Computed values

| Crystal | Method | Remark | Computed least direct gap [eV] |
|---|---|---|---|
| elpasolite Rb₂NaErF₆ | HSE06 hybrid DFT | 4f levels left out | 8.89 |